[LAK on r2SCAN geometries] amorphous In-Ga-Zn oxide (In:Ga:Zn = 3:1:1), In atom (bonded to 5 O at 2.01 to 2.21 Å), defect-free, quenched sample 6 (remark: such values missed their lab check, which had only other elements; a learned potential made the glass; the sign means little, as η is near 1): quadrupole coupling C_Q of ¹¹⁵In = 239 MHz
[rev-vdW-DF2] α-cristobalite SiO2(101) with 4.9 single silanols per nm², band of the Si-O stretch of OH bonded to Si (mixed with the motion of the slab's own bonds; 2 modes per cell) at the reacting site before the step O-HfCl3* + tBuOH → O-HfCl2(OtBu)* + HCl (earlier: HfCl4 binds at O-H and loses Cl as HCl), 1.6 nm² cell (remark: not checked against measurements): infrared intensity (per cell, field normal to the surface) = 2.4 km/mol
[HSE06 hybrid DFT] interstitial O near the interface of Al2O3 on Ga-terminated GaAs(001), 8.1 Å into the GaAs from interface 2, the lower cation-terminated (001) face of GaAs against Al2O3, bonded to 1 As + 1 Ga at charge 0, bonded to 4 Ga at charge -2 (remark: one site in one model; shallow levels aren't counted): stable charge with the Fermi level at the VBM of GaAs = 0.00 e, stable charge with the Fermi level at the CBM of GaAs = -2 e
[LAK on r2SCAN geometries] F-43m GaAs host with manganese incorporated at 3.12% of the gallium lattice positions (6.9×10²⁰ cm⁻³), periodic array of neutral dopants, at the undoped r2SCAN lattice, site symmetry -43m, no spin-orbit coupling (remark: not checked against measurements): mean energy of the minority-spin Mn d level in the conduction band (above the valence band edge) = 2.15 eV, bottom of the minority-spin Mn d level in the conduction band (above the valence band edge) = 1.83 eV, top of the minority-spin Mn d level in the conduction band (above the valence band edge) = 2.92 eV, filling of the minority-spin Mn d level in the conduction band = 0.0 %, share on Mn of the minority-spin Mn d level in the conduction band = 52 %
[PBEsol on HSE06 geometries] α-GaN, substitutional oxygen impurity at the nitrogen site paired with a substitutional manganese impurity at the gallium site, charge 0, spin 5/2, about Cs symmetry, nucleus: Ga with 4 N at 1.92 to 1.96 Å, 3.17 Å from the atom with the most spin, mean of 2 alike: quadrupole coupling eQVzz/h of ⁶⁹Ga = -8.40 MHz, net spin on the atom (in its Voronoi cell) = 0.011 electrons
[TASK on r2SCAN geometries] GaAlAs2 (P-4m2) with S on 1.56% of the As sites (3.4×10²⁰ cm⁻³), ordered alloy, periodic array of neutral dopants, at the undoped r2SCAN lattice, no spin-orbit coupling (remark: the same calculation in HSE06 missed its lab check): calculated change in the band gap on doping (between the host-like band edges) = -0.027 eV
[rev-vdW-DF2] Zn substituting for Cu at the coincidence interface of Al-terminated θ-CuAl2(001) with two sheets of graphene, one solute atom per 1.08 nm², matched at 3:20 surface cells, rotated by 15°, graphene strained by 3.5% and -0.4% (remark: the same calculation in r2SCAN missed its lab check; an idealized interface, with no sites tried inside the graphene): Rice-Wang change in the work of separation per solute atom (negative if embrittling) (solute on the CuAl2 fracture surface) = 0.02 eV
[BEEF-vdW on rev-vdW-DF2 geometries] clean β-Mo2N-structure W2N(001), tetragonal phase, ordered monolayer of the thiol C6H6S (R-SH → RS* + ½ H2, R = phenyl), 3.64 molecules per nm², 2 per cell (remark: this kind of calculation missed its lab check; such changes were mostly too negative; a ring has leant over, and binds through its carbons): change in work function on coating = -0.91 eV
[r2SCAN meta-GGA] amorphous In-Ga-Zn oxide (In:Ga:Zn = 3:2:1), O atom (bonded to 2 In and 1 Ga; 3.51 Å from the defect) at an O vacancy (charge +2; the missing O was bonded to 2 In, 1 Ga and 1 Zn; nearest metals In at 2.3 Å, In at 2.3 Å, Ga at 2.3 Å, Zn at 2.4 Å and Ga at 3.6 Å) (remark: such values missed their lab check; a learned potential made the glass; includes a lasting rearrangement of the glass): quadrupole coupling C_Q of ¹⁷O = 4.66 MHz, field-gradient asymmetry η = 0.17
[PBEsol on HSE06 geometries] a-SiO2-coated a-InGaZnO4, interstitial H (charge +1; 0.6 Å into the amorphous SiO2 from the interface; nearest its centre are H at 0.0 Å, O at 1.0 Å and O at 2.0 Å) in a stack (remark: atoms' shifts narrowly missed their lab check; one small model of the interface): initial-state O 1s binding-energy shift caused by the defect (one atom 3.5 Å from the defect's centre, the higher in value of 2 sorts there) = 0.40 eV, initial-state Si 2p binding-energy shift caused by the defect (one atom 3.6 Å from the defect's centre) = 0.45 eV, initial-state O 1s binding-energy shift caused by the defect (one atom 3.6 Å from the defect's centre) = 0.42 eV, initial-state O 1s binding-energy shift caused by the defect (one atom 3.7 Å from the defect's centre) = 0.50 eV
[r2SCAN molecular dynamics] rearranged form of bare β-Si3N4(0001), one impact of a neutral 50 eV Ar atom, incident along the normal, on a line that passes 0.67 Å from N 0.5 Å below the top and 1.64 Å from Si 0.9 Å below the top, slab at 0 K, depths below the host's highest atom, negative above it (remark: one trajectory, not a mean): distance from the projectile to its nearest atom (at 31.3 fs) = 2.05 Å, distance from the projectile to its nearest atom (at 58.4 fs) = 1.99 Å, distance from the projectile to its nearest atom (at 127.4 fs) = 2.62 Å, distance from the projectile to its nearest atom (at 168.5 fs) = 2.59 Å, distance from the projectile to its nearest atom (at 207.4 fs) = 3.95 Å
[RPBE//rev-vdW-DF2] CH3CH2O* on Ir(111) at an acac precoverage of 3.1 nm⁻², 1.61 nm² cell, acac: acetylacetonate (remark: the same calculation in rev-vdW-DF2 missed its lab check on clean surfaces; the layer has a lower arrangement that the search missed; the search may have missed a lower arrangement of the layer): formation energy (against CH4(g), H2O(g) and H2(g)) = 3.74 eV
[r2SCAN on HSE06 geometries] monoclinic Ga2O3, substitutional iron impurity at the gallium site paired with a substitutional carbon impurity at the oxygen site, charge +3, spin 2, on the Ga site with 6 O at a mean 2.00 Å and the O site with 3 Ga at a mean 1.87 Å, about Cs symmetry, nucleus: O with 3 Ga at 1.87 to 2.09 Å and 1 Fe at 2.15 Å, 2.15 Å from the atom with the most spin (remark: in a test radical the isotropic part was over 25% off the all-electron value): isotropic ¹⁷O hyperfine coupling a = -12.5 MHz, axial ¹⁷O hyperfine coupling b (A∥ = a + 2b) = -3.00 MHz
[LAK on r2SCAN geometries] bulk BAs (F-43m) in which Te substitutes for 3.12% of the As (N_Te = 1.1×10²¹ cm⁻³), periodic array of neutral dopants, at the undoped r2SCAN lattice, no spin-orbit coupling (remark: the same calculation in HSE06 missed its lab check): calculated change in the band gap on doping (between the host-like band edges) = -0.048 eV
[B3LYP-D4/C-PCM with no outer waters] aqueous [Bi(C2H3N3)2(H2O)6]³⁺, square antiprismatic, singlet, ligand bound by 2 ring N, protonated at ring N ×2; ligand, in any protonation state: 1,2,4-triazole: O-H bond length of the most positive H = 0.972 Å, zero-point energy = 705.3 kJ/mol, coordination number of Bi = 8
[optB86b-vdW on r2SCAN geometries] N5Ta4 [I4/m], Mg solute, rich limits set by the pure elements or spontaneous vacancies, ignoring other compounds (remark: not checked against measurements; this route is in doubt): equilibrium activation energy of diffusion as an interstitial, from its most stable site (Ta-rich) = 4.69 eV, equilibrium activation energy of diffusion as an interstitial, from its most stable site (N-rich) = 6.43 eV
[HSE06 hybrid DFT] substitutional fluorine impurity (F_O) in amorphous In-Ga-Zn-O of composition In:Ga:Zn = 2:2:1, at an O site originally bonded to In at 2.05 Å, In at 2.13 Å, In at 2.16 Å, Fermi level at the conduction band minimum, against ½F2 and ½O2 (remark: a learned potential made the glass; not checked against measurements; one site in one model; includes a lasting rearrangement of the glass): formation energy (charge -1) = -0.35 eV
[RPBE//rev-vdW-DF2] the reaction CH3CH2I* → CH2CH2I* + H* on Rh(111) precovered with 1.9 (EtCp) per nm², 1.57 nm² cell (remark: the barrier may be too high, as the path starts above the reactants' lowest state; only an estimate, as no saddle converged; a reactant or product has no intact minimum; the clean surface's cell may differ in width; further bonds break past the saddle): energy of the transition state less that on the clean surface, both relative to the gas = 1.54 eV
[r2SCAN meta-GGA] amorphous indium gallium zinc oxide with an atomic ratio of In:Ga:Zn = 1:4:1, Ga atom (bonded to 5 O; 3.35 Å from the defect) at interstitial H (charge -1; as H on metal; nearest metals Ga at 1.7 Å, Zn at 1.8 Å, Ga at 2.8 Å, Ga at 3.0 Å and Ga at 3.1 Å) (remark: such values missed their lab check; a learned potential made the glass; usually not the lowest form at this charge): quadrupole coupling C_Q of ⁷¹Ga = 17.3 MHz, field-gradient asymmetry η = 0.74
[r2SCAN meta-GGA] Sb-doped InGaZnO4 (R3m, 25% of Ga sites substituted, 3.1×10²¹ cm⁻³), crystal with Ga and Zn in separate layers, periodic array of neutral dopants, at the undoped r2SCAN lattice, site symmetry m, no spin-orbit coupling (remark: not checked against measurements): calculated mean energy of the impurity band in the gap (above the valence band edge) = 0.17 eV, calculated bottom of the impurity band in the gap (above the valence band edge) = 0.03 eV, calculated top of the impurity band in the gap (above the valence band edge) = 0.24 eV, filling of the impurity band in the gap = 100 %, share on Sb of the impurity band in the gap = 24 %, share on Sb's neighbors of the impurity band in the gap = 44 %
[r2SCAN+rVV10] vitreous HfSiO4, reaction Hf-O + H2S → Hf-SH + H-O of one molecule with one Hf-O bond, at one 2 Å bond picked for a low transition state, with the attacked Hf bonded to 6 O, and the leaving O to 1 Si and 1 Hf at an angle of 164° to the bond, in the product (remark: a learned potential made the glass; other bonds change too; the attacked bond doesn't fully break): Bader charge of the attacked Hf = 2.62 e, Bader charge of the leaving O = -1.46 e, Bader charge of the molecule's S = -0.53 e, Bader charge of the transferred H = 0.65 e
[DD-PBE0 on HSE06 geometries] α-Al2O3, substitutional nitrogen impurity at the oxygen site paired with a substitutional hafnium impurity at the aluminum site, charge -1, spin 1/2, about C1 symmetry, nucleus: Hf with 1 N at 2.05 Å and 5 O at 2.06 to 2.21 Å, part of the defect and with the most spin: net spin on the atom (in its Voronoi cell) = 0.644 electrons
[binary-encounter-Bethe (BEB) theory on G0W0 levels//ωB97X-D3(BJ)] gaseous ZnEt(NEtMe), name: ethyl(ethylmethylamido)zinc (remark: not checked against measurements): electron energy at the peak of the ionization cross section = 78 eV
[HSE06 on r2SCAN geometries] In atom dissolved interstitially in amorphous Al2O3, charge +1, mean over cells (remark: not checked against measurements; a learned potential made the glass; a lower path may be missing): barrier to migrate 10 Å from its lowest site = 3.65 eV
[DFT (PBEsol)] H/Si(110) (H-capped everywhere but the reacting site), band of the O-H stretch of OH bonded to Si (one mode per cell) at the reacting site after the step H2O(g) → OH* + H* (at two bonded surface atoms (bare Si and bare Si)), 1.3 nm² cell (remark: the product may have lower forms): mean length of the stretching bonds = 0.978 Å
[transition-state theory on RPBE with r2SCAN+rVV10's prefactor] a single Pt adatom on Cu(110) under 1.5% of biaxial tension (remark: not checked against measurements; the prefactor is assumed, and may be tenfold off): rate per path of exchange with a surface atom (25 °C) = 5.1e+06 s⁻¹, rate per path of exchange with a surface atom (100 °C) = 6.7e+07 s⁻¹, rate per path of exchange with a surface atom (250 °C) = 1.2e+09 s⁻¹, rate per path of exchange with a surface atom (400 °C) = 6.3e+09 s⁻¹
[r2SCAN-D4//ωB97X-D3(BJ)] gas-phase ion-pair formation e⁻ + Co(CO)2(NO)(NMe3) → Co(CO)2(NO)⁻ + NMe3⁺ + e⁻ (remark: not checked against measurements): thermochemical threshold energy at 0 K = 6.71 eV
[HISS] O vacancy with added H near the interface of orthorhombic Hf0.5Zr0.5O2(100) on amorphous SiO2, 1.8 Å into the orthorhombic Hf0.5Zr0.5O2 from interface 1 (remark: one site in one model; a metastable level in HSE06; the passivant doesn't stay bonded at the defect; includes a wider rearrangement of the stack; its depth differs with its charge; the same calculation in HSE06 missed its lab check): transition level above valence band of orthorhombic Hf0.5Zr0.5O2 (+2/+1) = 3.37 eV
[DFT (PBEsol)] Zr [P6_3/mmc], Co_Zr at the prismatic ⟨a⟩ edge dislocation, Burgers vector 1/3⟨11-20⟩, line along [0001], glide plane (1-100), one defect per 10.2 Å of line: distance from Co to its nearest atom (in the bulk) = 2.56 Å, Löwdin charge of Co (in the bulk) = 0.34 e
[r2SCAN meta-GGA] amorphous gallium zinc oxide with an atomic Ga:Zn ratio of 5:1, Ga atom (neighbours O at 1.79, 1.84, 1.84 and 1.89 Å; nearest metal Ga at 2.83 Å), defect-free, quenched sample 8 (remark: not checked against measurements; a learned potential made the glass): initial-state Ga 1s binding-energy shift (relative to its element's mean in the defect-free film) = -0.40 eV
[r2SCAN+rVV10] 4H-SiC(11-20), clean before adsorbing 1.9 H nm⁻², 1.07 nm² cell: mean Bader charge before the modification (surface Si bonded to 1 H of the added atoms) = 2.76 e, mean Bader charge after the modification (surface Si bonded to 1 H of the added atoms) = 2.89 e, mean length of the intact back bonds to C before the modification (surface Si bonded to 1 H of the added atoms) = 1.796 Å, mean length of the intact back bonds to C after the modification (surface Si bonded to 1 H of the added atoms) = 1.876 Å
[PBEsol ΔSCF on r2SCAN+rVV10 geometries] pristine In0.5Ga0.5As (110) facet, S atom (in F3S, which has no bond to the surface; bonded to 3 F) of reacted SF6 (split into F3S (with no bond to the surface), F (on In), F (on As) and F (on Ga)), coverage 0.69 per nm² (remark: not checked against measurements; the alloy is an ordered stand-in; other products may be lower; less sure, as electrons probably drifted into a level that the hole pulls down; a charge-transfer final state, so the main line may lie higher): core-level S 2p3/2 binding-energy shift (relative to S bonded to 6 F in gaseous SF6) = -5.56 eV